Simulation summary

amorphous SiO2 with 4.1 OH per nm², band of the Hf-O stretch of OH bonded to Hf (the lower in wavenumber of 2 such; one mode per cell) at the reacting site before the step O-H* + O-Hf(OH)3* → (O)2Hf(OH)2* + H2O (earlier: HfCl4 binds at O-H and loses Cl as HCl, then H2O replaces the grafted group's Cl with OH, releasing HCl (three times)), 1.5 nm² cell
functional: rev-vdW-DF2
remark: not checked against measurements; one small patch, and a learned potential made the glass
infrared intensity (per cell, field normal to the surface): 6.7 km/mol

free-standing HfO2 slab (parent phase: monoclinic P21/c, orientation: (011), cation layers: 8), H2O uptake: 5 per 37 Å² per face
functional: r²SCAN+rVV10
remark: not checked against measurements; some molecules are loosely bound and turn easily; sensitive to the arrangement of H; the k-mesh can miss a band edge
electron affinity (from the bulk band edge, mean of both faces): 1.23 eV